Calculated properties

Compound & System & Functional & Remark & Result \\
\hline
reaction Pt(CH2CHCH2)2* → Pt(CH2CHCH2)(CH2CHCH)* + H* on Si-terminated PtSi(011) (axes b < a < c) precovered with 3.8 CH3 per nm² & periodic surface cell of 1.58 square nanometres & optB88-vdW//rev-vdW-DF2 & the same calculation in rev-vdW-DF2 missed its lab check on clean surfaces' barriers; the barrier may be too high, as the path starts above the reactants' lowest state; the layer rearranges into a higher form than its reference, and a lower one may exist; the barrier may be too low, as DFT didn't follow the whole path & apparent activation barrier, referenced to the gas-phase reactant -0.94 eV; transition-state destabilization relative to the clean surface, both energies referenced to the gas (positive = less stable) 1.97 eV \\
reaction chd* → cyclo[CH2CHCHCHCHCH]* + H* on Rh(111) precovered with 1.9 acac per nm² & 1.57 nm² cell, acac: acetylacetonate, chd: 1,3-cyclohexadiene & optB88-vdW//rev-vdW-DF2 & the same calculation in rev-vdW-DF2 missed its lab check on clean surfaces' barriers; any barrier to entering the layer is left out & apparent activation barrier, referenced to the gas-phase reactant -1.68 eV \\
the reaction Ru(dmbd)(CO)3* → Ru(dmbd)(CO)2* + CO* on Al-terminated RuAl(100) precovered with 4.3 C2H5 per nm² & 1.61 nm² cell, dmbd: 2,3-dimethylbutadiene & RPBE//rev-vdW-DF2 & the saddle has no imaginary mode on a rigid slab & apparent activation barrier, referenced to the gas-phase reactant 3.54 eV \\
CH$_{3}$CH$_{2}$OH* → CH$_{2}$CH$_{2}$OH* + H* on Ru(0001) precovered with 11.8 F/nm² & periodic surface cell of 1.02 square nanometres & rev-vdW-DF2 & this method missed its lab check on clean surfaces' barriers; the barrier may be too high, as the path starts above the reactants' lowest state; any barrier to entering the layer is left out & apparent activation barrier, referenced to the gas-phase reactant 0.10 eV \\
dissociation of adsorbed (CH$_{3}$)$_{3}$CNH$_{2}$ into adsorbed CH$_{3}$C(CH$_{2}$)(CH$_{3}$)NH$_{2}$ and H on Ir(111) at an EtCp precoverage of 1.9 nm⁻² & periodic surface cell of 1.61 square nanometres & optB88-vdW//rev-vdW-DF2 & the same calculation in rev-vdW-DF2 missed its lab check on clean surfaces' barriers; any barrier to entering the layer is left out & apparent activation barrier, referenced to the gas-phase reactant -0.42 eV \\
surface reaction AlI$_{3}$_ad → AlI$_{2}$_ad + I_ad on Al-terminated Al$_{3}$Ta(110) in the presence of 17.9 coadsorbed Ta per nm² & periodic surface cell of 1.4 square nanometres & optB88-vdW//rev-vdW-DF2 & the same calculation in rev-vdW-DF2 missed its lab check on clean surfaces' barriers; further bonds break past the saddle & apparent activation barrier, referenced to the gas-phase reactant -4.23 eV; transition-state destabilization relative to the clean surface, both energies referenced to the gas (positive = less stable) -1.91 eV \\
decomposition of surface-bound CH$_{3}$OH to surface-bound CH$_{2}$OH and H on Mo(110) with 1.8 coadsorbed CH$_{2}$CHCHCH$_{2}$ per nm² & periodic surface cell of 1.12 square nanometres & optB88-vdW//rev-vdW-DF2 & the same calculation in rev-vdW-DF2 missed its lab check on clean surfaces' barriers; the layer has a lower arrangement that the search missed; any barrier to entering the layer is left out & apparent activation barrier, referenced to the gas-phase reactant 0.09 eV \\
the reaction Si2H6* → 2 SiH3* on Si-terminated HfSi(210) (axes b < c < a) & - & RPBE//rev-vdW-DF2 & - & apparent activation barrier, referenced to the gas-phase reactant -0.41 eV \\